| formula | symmetry | method | remark | E_f [eV atom⁻¹] |
|---|---|---|---|---|
| MnCoP4 | P2/m | DFT-PBEsol | - | -0.64 |
| trigonal Mg2CdZn3Te6 | P3m1 | MACE-MPA-0+D3(BJ) (machine-learned potential) | - | -0.50 |
| monoclinic KRb3Li2Bi2 | Pm | DFT-HSE06 | - | -0.48 |
| cubic BaTeF6 | Fm-3m | WC | - | -2.74 |
| tetragonal Ca3SnS4 | P4/mmm | PET-OMat-S (machine-learned potential) | - | -1.71 |
| Ti3Ga5 | Pmmm | AM05 | doubtful: it includes the strain energy of another functional's geometry | -0.51 |
| cubic CsVN2 | Fd-3m | DFT (LDA) | doubtful: it includes the strain energy of another functional's geometry | -1.09 |
| stannite Cu2CdSnS4 | - | MACE-MPA-0 (machine-learned potential) | - | -0.42 |
| tetragonal W2Nb2Si7Ge | I4mm | DFT-HSE06 | - | -0.40 |
| trigonal LaAu2AgAl2 | P-3m1 | DFT-PBEsol | - | -0.60 |
| tetragonal La5YAu4Ag2 | I4mm | r2SCAN+SOC | - | -0.68 |
| triclinic Zr2TaNb5S12 | P1 | r2SCAN+rVV10 | doubtful: it includes the strain energy of another functional's geometry | -1.36 |
| orthorhombic MoHfTaC3 | Imm2 | DFT-r2SCAN | - | -0.61 |
| Zr5Mo | Cmmm | PET-MAD-S 1.6 (machine-learned potential) | - | -0.01 |
| orthorhombic LaGaOSe2 | Pbcm | DFT (LDA) | doubtful: it includes the strain energy of another functional's geometry | -1.88 |
| tetragonal CaPdGa6 | P4/mmm | MACE-MPA-0 (machine-learned potential) | - | -0.43 |
| ZnIn2SnN4 | I-4 | DFT-PBEsol | - | -0.05 |
| KNa3SiCN4 | Cm | DFT (LDA) | doubtful: it includes the strain energy of another functional's geometry | -0.44 |
| cubic HfIrSn | F-43m | DFT-r2SCAN | - | -0.82 |
| tetragonal Cu4PtAl5 | P4/mmm | DFT-PBEsol | - | -0.34 |
| orthorhombic InGaAl3Sb5 | Imm2 | DFT (LDA) | - | -0.12 |
| trigonal CdAl2SnO6 | P-3m1 | optB88-vdW | doubtful: it includes the strain energy of another functional's geometry | -2.21 |
| scheelite-type NaBiW2O8 | I-4 | WC | - | -2.08 |
| In5GaP4Sb2 | C222 | N12 | - | -0.11 |
| orthorhombic Ga2BN2P | Imm2 | DFT (LDA) | doubtful: it includes the strain energy of another functional's geometry | -0.56 |
| tetragonal Au4Cu | I4/mmm | DFT (LDA) | - | -0.02 |
| V2NiSi2 | Immm | mBEEF | doubtful: it includes the strain energy of another functional's geometry | -0.48 |
| rhombohedral CaFe2HfO6 | R3 | MS-B86bl | not the ground state | -2.17 |
| orthorhombic Hg3ZnSe2Te2 | Pmm2 | DFT (LDA) | doubtful: it includes the strain energy of another functional's geometry | -0.23 |
| trigonal BaTaNbF6 | P312 | MS2 | doubtful: it includes the strain energy of another functional's geometry | -2.62 |
| W3VSe4Te4 | Pmm2 | rVV10 | - | -0.25 |
| Ta2GaC | R-3m | DFT (LDA) | - | -0.50 |